Calculated properties

Within r²SCAN, intrinsic part, bands filled at 300 K, VHfP in #62 is found to have a spin Hall conductivity (r2SCAN) of -668 ħ/e S/cm and a r²SCAN intrinsic SHC for a spin current polarized along its flow direction of 101 ħ/e S/cm.
Bi2Ba in #63 was studied in r²SCAN, intrinsic part, bands filled at 300 K, where its spin Hall conductivity (r2SCAN) equals 102 ħ/e S/cm and its r²SCAN intrinsic SHC for a spin current polarized along its flow direction equals 164 ħ/e S/cm.
Y3CBi in Pm-3m was studied in r²SCAN, intrinsic part, bands filled at 300 K, where its spin Hall conductivity (r2SCAN) equals -110 ħ/e S/cm and its r²SCAN intrinsic SHC for a spin current polarized along its flow direction equals 0 ħ/e S/cm.
Within r²SCAN, intrinsic part, bands filled at 300 K, BiTeSe in #12 is found to have a spin Hall conductivity (r2SCAN) of -7 ħ/e S/cm and a r²SCAN intrinsic SHC for a spin current polarized along its flow direction of 61 ħ/e S/cm.